Formula; Symmetry; System; Theory; Remark; Result; measured
hexagonal Ti3Ir2CoAl3; P-62m; -; r2SCAN+SOC; -; magnetization M 0.1 μB per atom; -
hexagonal boron tribromide; P63/m; at a pressure of 2 GPa; PBEsol+D3; -; calculated E_g (direct) 3.387 eV; -
cubic potassium tantalate; Pm-3m; [110], [001] shear strain component = +1.2%; r2SCAN0; -; calculated bandgap energy 4.6 eV; KTaO3 (Pm-3m): band gap 3.6 eV (n-type)
CsRbBi2S4; C2; -; AM05; -; E_f -0.8 eV atom⁻¹; -
tetragonal Pb3HfTi2O9; P4mm; -; MACE-MPA-0 (machine-learned potential); -; frequency of the lowest Γ-point optical mode (negative values denote imaginary frequencies) 13.89 1/cm; -
tetragonal Ti3ZnAlIn; I4/mmm; -; r2SCAN+SOC; -; density of electronic states g(E) within roughly 0.4 eV on either side of the Fermi level 0.845 states/eV per atom; -
orthorhombic MgRuIrSn; Imm2; -; DFT-PBEsol; -; density of electronic states g(E) within roughly 0.4 eV on either side of the Fermi level 0.477 states/eV per atom; -
tetragonal Rb2Mg2PSb; P4mm; -; PET-MAD-S 1.6 (machine-learned potential); -; "frequency of the lowest Γ-point optical mode (negative values denote imaginary frequencies) 64.61 1/cm; directionally averaged lattice thermal conductivity κ_L at room temperature 2.534 W/m-K; κ_ph(300 K) perpendicular to the c axis 3.272 W/m-K; lattice thermal conductivity parallel to c (300 K) 1.057 W/m-K; Tr(κ_L)/3 at room temperature with zero isotopic mass variance 2.573 W/m-K"; -
trigonal Mg3Mn2HgS6; P3m1; -; DFT-HSE06; not the ground state; "length of lattice vector a 4.061 Å; c lattice constant 19.53 Å; volumetric mass density 3.428 g/cm³; mean NN distance 2.460 Å"; -
Zr2Al; I4/mcm; -; RPA@r2SCAN; -; E_f -0.3 eV atom⁻¹; -
cubic Sr2Cu; Fm-3m; -; rev-vdW-DF2; -; E_f 0.0 eV atom⁻¹; -
orthorhombic CsRb4I5; Immm; -; PET-OMAD-S (machine-learned potential); -; B_0 10 GPa; -
monoclinic KRbLaYTeS3; Pm; -; DFT-HSE06; -; "directional harmonic mean hole mass ⟨1/m_h*⟩⁻¹ 0.539 m_0; Hill-averaged shear modulus G_H 20.92 GPa; Young's modulus (Voigt–Reuss–Hill average) 52.46 GPa; highest Gamma-point phonon wavenumber of the calculated cell 248.6 1/cm; ΔE_mix vs. P2/m KRbLaYTe4 and P2/m KRbLaYS4 16.98 meV atom⁻¹; polycrystalline Poisson's ratio ν (Hill average) 0.254"; -
orthorhombic In4AlP4As; Imm2; at the lattice parameters of In4AlP4Sb; DFT-HSE06; -; calculated bandgap energy 1.2 eV; -
monoclinic Mg3Zn3S2Te3Se; Cm; [010] axis strained uniaxially by +2%; GAM; -; calculated bandgap energy 1.5 eV; -
TiPt2S2Se4; P3m1; at 2 GPa; DFT (LDA); -; density of electronic states g(E) within roughly 0.2 eV on either side of the Fermi level 0.292 states/eV per atom; -
tetragonal Al2AsSb; P-4m2; ε_biax = +2.4% in the (001) plane; DFT-r2SCAN; -; "length of lattice vector a 4.293 Å; c lattice constant 5.798 Å; volumetric mass density 3.895 g/cm³; mean NN distance 2.560 Å; distance from antimony to the closest atom in its first coordination shell 2.655 Å; distance from Sb to its farthest first-shell neighbor 2.655 Å"; -
monoclinic AgAlSiTe2Se2; C2; -; DFT-r2SCAN; -; "average ε_∞ 7.230; mean long-wavelength refractive index 2.689"; -
trigonal InGa3P2As2; P3m1; at a pressure of 2 GPa; DFT-PBEsol; -; frequency of the lowest Γ-point optical mode (negative values denote imaginary frequencies) 45.20 1/cm; -
cubic TaCr2Mn; F-43m; -; rSCAN; -; calculated bandgap energy 0.0 eV; -
tetragonal La3NiAg2; P4/mmm; -; DFT-PBEsol; -; atomic volume 24 Å³ per atom; -
hexagonal MgScAu2Si2; P-6m2; -; DFT-HSE06; -; atomic volume 17 Å³ per atom; -
Hg3Zn3Se3STe2; Cm; -; DFT (LDA); doubtful: it includes the strain energy of another functional's geometry; E_f -0.4 eV atom⁻¹; -
antiperovskite Mg3NAs; -; -; PBEsol0; -; calculated E_g (direct) 3.001 eV; -